* RaAlInBr$_{6}$ in R3, No. 146: rev-vdW-DF2 energy of mixing from RaIn2Br6 and RaAl2Br6 in the R3 structure -10.53 meV/atom